First-principles data

We ran r2SCAN+rVV10 on ZnSr2AsP (space group Cmc2_1, no. 36) and found that its energy above hull is 0.0 meV/atom, its cohesive energy is 3.57 eV/atom and its density is 4.45 g/cm³.

We ran r²SCAN on ordered Mg0.75Hg0.25S (space group P-43m, no. 215) and found that its energy above hull is 34 meV/atom, its cohesive energy is 3.46 eV/atom, its density is 3.56 g/cm³ and its formation energy with spin-orbit coupling is -1.288 eV/atom.

We ran r2SCAN+rVV10 on In2Te3 (indium(III) telluride) (space group Imm2, no. 44) and found that its energy above hull is 9 meV/atom, its cohesive energy is 2.97 eV/atom, its density is 5.65 g/cm³ and its formation energy with spin-orbit coupling is -0.407 eV/atom. Experiment gives In2Te3 (F-43m) a cohesive energy of 2.72 eV per atom (heats of formation). Experiment gives In2Te3 (ZnS type, F-43m) a formation enthalpy of -199 kJ/mol (298 K). Experiment gives In2Te3 (sphalerite, F-43m) a density of 5.8 g/cm³ (high-temperature form).

When ordered CaTe0.8Se0.2 (space group Immm, no. 71) is calculated with r2SCAN+rVV10, the energy above hull is 17 meV/atom, the cohesive energy is 4.37 eV/atom, the density is 4.27 g/cm³ and the formation energy with spin-orbit coupling is -1.984 eV/atom.

When Sn2GeF8 (space group C2/m, no. 12) is calculated with r2SCAN+rVV10, the energy above hull is 24 meV/atom, the cohesive energy is 4.20 eV/atom, the density is 4.47 g/cm³ and the formation energy with spin-orbit coupling is -2.553 eV/atom.

When NaLa2OsO6 (space group P21/c) is calculated with r²SCAN, the energy above hull is 0.0 meV/atom, the cohesive energy is 6.06 eV/atom, the density is 7.24 g/cm³ and the formation energy with spin-orbit coupling is -2.656 eV/atom.

We ran r2SCAN+U on CoZnCa3O6 (space group C2/c, no. 15) and found that its energy above hull is 3 meV/atom and its density is 4.53 g/cm³.

When defect chalcopyrite HgGa2Se4 (space group I-4) is calculated with r2SCAN+rVV10, the energy above hull is 0.0 meV/atom, the cohesive energy is 3.11 eV/atom, the density is 6.10 g/cm³ and the formation energy with spin-orbit coupling is -0.599 eV/atom. As measured, it has a density of 6.18 g/cm³ (defect chalcopyrite).